DFT results

- (011)-twinned MnP-type NiSi with Ni replaced by Al at the twin boundary, 1.51 solute atoms per nm²: PBEsol (remark: not checked against measurements) segregation energy from the same sort of site in bulk NiSi (negative if bound) (most stable site) -0.67 eV